{"formula": "WP (tungsten phosphide)", "sg": "P-6m2, no. 187", "case": "(11-20) facet, d_slab = 8.0 Å", "xc": "PW91", "density of states within about 0.2 eV of the Fermi energy [states/eV per atom]": 0.714}
{"formula": "(0 0 1) MgPt2Al surface", "sg": "P2_1, no. 4", "case": "d_slab = 5.0 Å", "xc": "DFT (r2SCAN)", "remark": "doubtful", "density of states within about 0.2 eV of the Fermi energy [states/eV per atom]": 0.388}
{"formula": "PdSi (palladium monosilicide)", "sg": "P2_13, no. 198", "xc": "DFT-PBEsol", "density of states within about 0.2 eV of the Fermi energy [states/eV per atom]": 0.315}
{"formula": "Mn2Fe3", "case": "(100) film, ~10 Å thick ({211} of the parent cubic lattice), outermost Mn replaced by Cr", "xc": "DFT (LDA)", "remark": "doubtful", "density of states within about 0.2 eV of the Fermi energy [states/eV per atom]": 1.575}
{"formula": "(1 1 1) fcc tin surface", "case": "d_slab = 8.2 Å", "xc": "DFT-PBEsol", "density of states within about 0.2 eV of the Fermi energy [states/eV per atom]": 0.590}
{"formula": "niggliite (PtSn)", "case": "(10-10) facet, d_slab = 14.3 Å", "xc": "optB88-vdW", "density of states within about 0.2 eV of the Fermi energy [states/eV per atom]": 0.446}
{"formula": "(11-20) EuGe2-type barium disilicide surface", "case": "d_slab = 8.2 Å", "xc": "DFT (r2SCAN)", "density of states within about 0.2 eV of the Fermi energy [states/eV per atom]": 0.359}
{"formula": "Ag (silver)", "sg": "R-3m, no. 166", "case": "(0001) facet, d_slab = 14.2 Å", "xc": "vdW-DF-cx", "density of states within about 0.2 eV of the Fermi energy [states/eV per atom]": 0.294}
{"formula": "ZrN (zirconium nitride)", "sg": "P6_3/mmc, no. 194", "xc": "DFT (r2SCAN)", "density of states within about 0.2 eV of the Fermi energy [states/eV per atom]": 0.253}
{"formula": "Fe2Si", "sg": "P-3m1", "case": "(10-10) surface, 13.5 Å film", "xc": "DFT-PBEsol", "density of states within about 0.2 eV of the Fermi energy [states/eV per atom]": 0.723, "spin polarisation near the Fermi level [%]": 9.02, "largest on-site spin moment [μ_B]": 2.500}
{"formula": "NbSTe", "sg": "R3m, no. 160", "case": "sheet, layer count 2", "xc": "vdW-DF-C09", "density of states within about 0.2 eV of the Fermi energy [states/eV per atom]": 0.861}
{"formula": "MnNiAl2", "sg": "P4/mmm, no. 123", "xc": "DFT (LDA)", "density of states within about 0.2 eV of the Fermi energy [states/eV per atom]": 0.471, "Fermi-surface average of v_F [10⁵ m/s]": 4.253, "spin polarisation near the Fermi level [%]": -34.46, "largest on-site spin moment [μ_B]": 1.848}